{"compound": "rubidium closo-dodecaborate (Rb2B12H12)", "space_group": "Fm-3", "method": "r2SCAN", "density [g/cm³]": 1.63, "formation energy with respect to competing phases [meV per atom]": -112, "E_coh [eV per atom]": 4.41}
{"compound": "AgBiSBr2", "space_group": "Cmcm", "method": "r2SCAN+rVV10", "density [g/cm³]": 6.54, "formation energy with respect to competing phases [meV per atom]": -3, "E_coh [eV per atom]": 2.92}
{"compound": "Au2GaBO4", "space_group": "I-4", "method": "r2SCAN", "density [g/cm³]": 9.73, "formation energy with respect to competing phases [meV per atom]": 370, "E_coh [eV per atom]": 4.53}
{"compound": "Cu2ZnSnTe2Se2", "space_group": "C2", "method": "r2SCAN+rVV10", "density [g/cm³]": 5.91, "formation energy with respect to competing phases [meV per atom]": 36, "E_coh [eV per atom]": 3.30}
{"compound": "La3PdIn", "space_group": "Pm-3m", "method": "r2SCAN", "density [g/cm³]": 5.97, "formation energy with respect to competing phases [meV per atom]": 278, "E_coh [eV per atom]": 4.01, "total density of states (TDOS) at E_F [per eV per atom]": 1.18}
{"compound": "Ca3Y4O9", "space_group": "R32", "method": "r2SCAN+rVV10", "density [g/cm³]": 4.28, "formation energy with respect to competing phases [meV per atom]": 147, "E_coh [eV per atom]": 6.64}
{"compound": "Cd2SnSe4", "space_group": "I-4", "method": "r2SCAN+rVV10", "density [g/cm³]": 5.55, "formation energy with respect to competing phases [meV per atom]": 13, "E_coh [eV per atom]": 3.01}
{"compound": "LuRuGe2", "space_group": "Pbam", "method": "r2SCAN", "density [g/cm³]": 10.21, "formation energy with respect to competing phases [meV per atom]": -25, "E_coh [eV per atom]": 5.27, "total density of states (TDOS) at E_F [per eV per atom]": 0.39}
{"compound": "Ti5ZnSb2", "space_group": "I4/mcm", "method": "r2SCAN+rVV10", "density [g/cm³]": 6.54, "formation energy with respect to competing phases [meV per atom]": -12, "E_coh [eV per atom]": 4.50, "total density of states (TDOS) at E_F [per eV per atom]": 0.69}
{"compound": "iron(II) pyroborate (Fe2B2O5)", "space_group": "P-1", "method": "r2SCAN+U", "density [g/cm³]": 3.88, "formation energy with respect to competing phases [meV per atom]": 8}
{"compound": "ordered GeSe0.75S0.25", "space_group": "P-1", "method": "r2SCAN+rVV10", "density [g/cm³]": 5.04, "formation energy with respect to competing phases [meV per atom]": 31, "E_coh [eV per atom]": 3.65}
{"compound": "FeCrO3", "space_group": "R-3", "method": "r2SCAN", "density [g/cm³]": 5.26, "formation energy with respect to competing phases [meV per atom]": 10, "E_coh [eV per atom]": 5.39, "experiment": "FeCrO3 (R-3c): density = 5 g/cm³"}
{"compound": "cadmium(II) chloride (CdCl2)", "space_group": "R-3m", "method": "rev-vdW-DF2", "density [g/cm³]": 4.05, "experiment": "density = 4.05 g/cm³ (hexagonal)"}
{"compound": "Sc4SiS3", "space_group": "Cmmm", "system": "ISPIN = 1", "method": "r2SCAN", "density [g/cm³]": 3.42, "E_coh [eV per atom]": 5.51, "total density of states (TDOS) at E_F [per eV per atom]": 0.361}
{"compound": "InSn4Te5", "space_group": "R-3m", "method": "r2SCAN", "density [g/cm³]": 6.41, "formation energy with respect to competing phases [meV per atom]": 28, "E_coh [eV per atom]": 2.96, "total density of states (TDOS) at E_F [per eV per atom]": 0.32}
{"compound": "Sc3Te", "space_group": "Cmcm", "method": "r2SCAN", "density [g/cm³]": 4.59, "formation energy with respect to competing phases [meV per atom]": 20, "E_coh [eV per atom]": 4.27, "total density of states (TDOS) at E_F [per eV per atom]": 0.73}
{"compound": "Ca5Y3Mn3Ti5O24", "space_group": "P1", "method": "r2SCAN", "density [g/cm³]": 4.64, "formation energy with respect to competing phases [meV per atom]": 18}
{"compound": "Ti3Zn2Al2", "space_group": "I4/mmm", "method": "r2SCAN", "density [g/cm³]": 5.00, "formation energy with respect to competing phases [meV per atom]": 23, "E_coh [eV per atom]": 3.81, "total density of states (TDOS) at E_F [per eV per atom]": 0.42}
{"compound": "LiCoCrO4", "space_group": "Imma", "method": "r2SCAN+U", "density [g/cm³]": 4.49, "formation energy with respect to competing phases [meV per atom]": 95}
{"compound": "Cr8O21", "space_group": "P-1", "method": "r2SCAN", "density [g/cm³]": 3.09, "formation energy with respect to competing phases [meV per atom]": 25, "E_coh [eV per atom]": 4.82}
{"compound": "BiSb3Se6", "space_group": "Pmc2_1", "method": "r2SCAN+rVV10", "density [g/cm³]": 6.20, "formation energy with respect to competing phases [meV per atom]": 6, "E_coh [eV per atom]": 3.03}
{"compound": "layered perovskite K2MgF4", "method": "r2SCAN", "density [g/cm³]": 2.88, "formation energy with respect to competing phases [meV per atom]": -2, "E_coh [eV per atom]": 4.39, "experiment": "density = 2.88 g/cm³ (pycnometry)"}
{"compound": "Rh2MnAl", "space_group": "Fm-3m", "method": "r2SCAN", "density [g/cm³]": 8.79, "formation energy with respect to competing phases [meV per atom]": -13, "E_coh [eV per atom]": 5.27, "total density of states (TDOS) at E_F [per eV per atom]": 0.47}
{"compound": "Mg2ZnTe3", "space_group": "Cmc2_1", "method": "r2SCAN+rVV10", "density [g/cm³]": 4.35, "formation energy with respect to competing phases [meV per atom]": 14, "E_coh [eV per atom]": 2.99}
{"compound": "titanium monophosphide (TiP)", "space_group": "I4_1md", "system": "ISPIN = 1", "method": "r2SCAN", "density [g/cm³]": 4.21, "E_coh [eV per atom]": 5.14, "total density of states (TDOS) at E_F [per eV per atom]": 1.094, "experiment": "TiP (P63/mmc): density = 4.27 g/cm³ (X-ray)"}
{"compound": "Sr2MnO4", "space_group": "I4/mmm", "method": "r2SCAN", "density [g/cm³]": 5.47, "formation energy with respect to competing phases [meV per atom]": -5, "E_coh [eV per atom]": 5.37}
{"compound": "TaFeSi2", "space_group": "Immm", "method": "r2SCAN", "density [g/cm³]": 9.41, "formation energy with respect to competing phases [meV per atom]": 25, "E_coh [eV per atom]": 5.92, "total density of states (TDOS) at E_F [per eV per atom]": 0.36}
{"compound": "SrFeSbO5", "space_group": "C2/c", "method": "r2SCAN+U", "density [g/cm³]": 5.22, "formation energy with respect to competing phases [meV per atom]": 18}
{"compound": "Fe5Al3B2", "space_group": "P4/mbm", "method": "r2SCAN", "density [g/cm³]": 5.90, "formation energy with respect to competing phases [meV per atom]": 116, "E_coh [eV per atom]": 4.81, "total density of states (TDOS) at E_F [per eV per atom]": 0.43}
{"compound": "Sr3Si4P6", "space_group": "P-1", "system": "no spin", "method": "r2SCAN", "density [g/cm³]": 3.16, "E_coh [eV per atom]": 4.19}
{"compound": "CoTi5Se10", "space_group": "P-1", "method": "r2SCAN", "density [g/cm³]": 5.42, "formation energy with respect to competing phases [meV per atom]": 2, "E_coh [eV per atom]": 4.55, "total density of states (TDOS) at E_F [per eV per atom]": 0.38}
{"compound": "YSb3Se6", "space_group": "P2_1/m", "method": "r2SCAN+rVV10", "density [g/cm³]": 5.56, "formation energy with respect to competing phases [meV per atom]": 12, "E_coh [eV per atom]": 3.65}